Calculated properties

Fe5Al6 (I4/mmm, No. 139) | r²SCAN | transport spin polarization (negative if minority spins dominate): 0.00 % | minimum plasma energy ħω_p over all directions: 0.67 eV | plasma frequency maximized over polarization directions: 3.70 eV | ρ × λ: 19.2 10⁻¹⁶ Ω m² | (ρλ)_min (best transport axis): 13.0 10⁻¹⁶ Ω m² | resistivity × electron MFP, worst axis: 411.3 10⁻¹⁶ Ω m²
LaGaAl (I41md, No. 109) | r²SCAN | transport spin polarization (negative if minority spins dominate): 0.00 % | minimum plasma energy ħω_p over all directions: 3.61 eV | plasma frequency maximized over polarization directions: 3.75 eV | ρ × λ: 17.4 10⁻¹⁶ Ω m² | (ρλ)_min (best transport axis): 17.3 10⁻¹⁶ Ω m² | resistivity × electron MFP, worst axis: 17.7 10⁻¹⁶ Ω m²
B2 FeCo | r²SCAN | transport spin polarization (negative if minority spins dominate): 81 % | minimum plasma energy ħω_p over all directions: 7.20 eV | plasma frequency maximized over polarization directions: 7.20 eV | ρ × λ: 9.6 10⁻¹⁶ Ω m² | (ρλ)_min (best transport axis): 9.6 10⁻¹⁶ Ω m² | resistivity × electron MFP, worst axis: 9.6 10⁻¹⁶ Ω m²
Mn3Co4Si (I4/mmm, No. 139) | r²SCAN | transport spin polarization (negative if minority spins dominate): 100 % | minimum plasma energy ħω_p over all directions: 2.77 eV | plasma frequency maximized over polarization directions: 2.94 eV | ρ × λ: 17.9 10⁻¹⁶ Ω m² | (ρλ)_min (best transport axis): 16.8 10⁻¹⁶ Ω m² | resistivity × electron MFP, worst axis: 20.5 10⁻¹⁶ Ω m²
MgNi (Pm-3m, No. 221) | r²SCAN | transport spin polarization (negative if minority spins dominate): 48 % | minimum plasma energy ħω_p over all directions: 6.26 eV | plasma frequency maximized over polarization directions: 6.26 eV | ρ × λ: 10.7 10⁻¹⁶ Ω m² | (ρλ)_min (best transport axis): 10.7 10⁻¹⁶ Ω m² | resistivity × electron MFP, worst axis: 10.7 10⁻¹⁶ Ω m²
NdNi2Al5 (Immm) | r²SCAN | transport spin polarization (negative if minority spins dominate): 0.00 % | minimum plasma energy ħω_p over all directions: 4.55 eV | plasma frequency maximized over polarization directions: 5.26 eV | ρ × λ: 15.1 10⁻¹⁶ Ω m² | (ρλ)_min (best transport axis): 13.2 10⁻¹⁶ Ω m² | resistivity × electron MFP, worst axis: 17.7 10⁻¹⁶ Ω m²
Ba2Al7Si (P-4m2) | r²SCAN | transport spin polarization (negative if minority spins dominate): 0.00 % | minimum plasma energy ħω_p over all directions: 1.36 eV | plasma frequency maximized over polarization directions: 5.04 eV | ρ × λ: 24.6 10⁻¹⁶ Ω m² | (ρλ)_min (best transport axis): 17.4 10⁻¹⁶ Ω m² | resistivity × electron MFP, worst axis: 143.3 10⁻¹⁶ Ω m²
MgNiAl4 (Cmcm) | r²SCAN | transport spin polarization (negative if minority spins dominate): 0.00 % | minimum plasma energy ħω_p over all directions: 4.30 eV | plasma frequency maximized over polarization directions: 7.09 eV | ρ × λ: 12.9 10⁻¹⁶ Ω m² | (ρλ)_min (best transport axis): 9.3 10⁻¹⁶ Ω m² | resistivity × electron MFP, worst axis: 21.1 10⁻¹⁶ Ω m²
TiRh2Cu (P4/mmm, No. 123) | r²SCAN | transport spin polarization (negative if minority spins dominate): 0.00 % | minimum plasma energy ħω_p over all directions: 3.85 eV | plasma frequency maximized over polarization directions: 4.09 eV | ρ × λ: 14.0 10⁻¹⁶ Ω m² | (ρλ)_min (best transport axis): 13.1 10⁻¹⁶ Ω m² | resistivity × electron MFP, worst axis: 16.2 10⁻¹⁶ Ω m²
Cu15Al4Ge (P4/mmm) | r²SCAN | transport spin polarization (negative if minority spins dominate): 0.00 % | minimum plasma energy ħω_p over all directions: 6.90 eV | plasma frequency maximized over polarization directions: 7.76 eV | ρ × λ: 8.8 10⁻¹⁶ Ω m² | (ρλ)_min (best transport axis): 8.2 10⁻¹⁶ Ω m² | resistivity × electron MFP, worst axis: 10.1 10⁻¹⁶ Ω m²
β1-trinickel silicide | r²SCAN | transport spin polarization (negative if minority spins dominate): 0.00 % | minimum plasma energy ħω_p over all directions: 1.96 eV | plasma frequency maximized over polarization directions: 1.96 eV | ρ × λ: 24.1 10⁻¹⁶ Ω m² | (ρλ)_min (best transport axis): 24.1 10⁻¹⁶ Ω m² | resistivity × electron MFP, worst axis: 24.1 10⁻¹⁶ Ω m²
Mn2Ni (I4/mmm, No. 139) | r²SCAN | transport spin polarization (negative if minority spins dominate): 0.00 % | minimum plasma energy ħω_p over all directions: 4.57 eV | plasma frequency maximized over polarization directions: 5.21 eV | ρ × λ: 9.4 10⁻¹⁶ Ω m² | (ρλ)_min (best transport axis): 9.3 10⁻¹⁶ Ω m² | resistivity × electron MFP, worst axis: 9.8 10⁻¹⁶ Ω m²